Computed values

compound & space group & theory & result \\
\hline
Re2NS2Cl11 & C2/c, No. 15 & r²SCAN+rVV10 & minimum nitrogen–sulfur bond distance d_min 1.54 angstrom; minimum sulfur–chlorine bond distance d_min 2.01 angstrom; minimum rhenium–chlorine bond distance d_min 2.29 angstrom \\
BaScB12 & Fm-3m, No. 225 & r2SCAN & lightness in the CIE L*a*b* color space 64; a* coordinate in CIELAB color space -3; b* value 4; colour coordinate C* (CIELAB) 5 \\
C2H8Fe2N8O7S4 & P-1, No. 2 & r²SCAN+rVV10 & S–S nearest-neighbor distance 2.13 angstrom \\
Ca2Ni4AlP3 & P-4m2, No. 115 & r2SCAN & width of the photon-energy range with hyperbolic dispersion 0.00 eV; avg. Im ε_inter for λ from 800 to 2500 nm 23 \\
CuAg3In & P-1, No. 2 & r2SCAN & minimum copper–silver bond distance d_min 2.69 angstrom; minimum copper–indium bond distance d_min 2.70 angstrom \\
Ti6Nb2Al & C2/m & r2SCAN & Ti 3d PDOS at EF (states/eV/Ti atom) 1.02; Nb 4d PDOS at EF (states/eV/Nb atom) 0.84; Al 3p PDOS at EF (states/eV/Al atom) 0.24 \\
Mg5CuAg2 & Pbam & r2SCAN & density of states at the Fermi level 0.30 per eV per atom \\
KBa2Al2F11 & I4/mmm, No. 139 & HSE06 & calculated band gap Eg 9.56 eV \\